First-principles data

We ran transition-state theory on r²SCAN+rVV10 on the reaction O-H* + Mo(NtBu)2(NMe2)2 → O-Mo(NtBu)2(NMe2)* + HNMe2 (Mo(NtBu)2(NMe2)2 = bis(tert-butylimido)bis(dimethylamido)molybdenum) at a full inhibitor layer of bis(dimethylamino)dimethylsilane (bound by SiMe2(NMe2)2 + H* → SiC4H12N* + C2H7N; 2.1 per nm²) on amorphous SiO2 with 4.1 OH per nm² (1.45 nm² cell, gas at 10 Pa) (remark: not checked against measurements; from a constrained structure, not a true saddle; one patch of a glass that a learned potential made; the slab has a lower form; with estimated vibrations) and found that its Arrhenius activation energy referenced to the adsorbed state at 250 °C is 0.79 eV, its base-10 logarithm of the Arrhenius A factor for reaction from the adsorbed precursor state in s⁻¹ at 250 °C is 7.8, its base-10 logarithm of the unimolecular rate constant from the adsorbed state in s⁻¹ at 250 °C is 0.2, its log10(k_rev/s⁻¹) at 250 °C is 7.9 and its log10 of the probability of reaction per gas-surface collision at 250 °C is -13.0.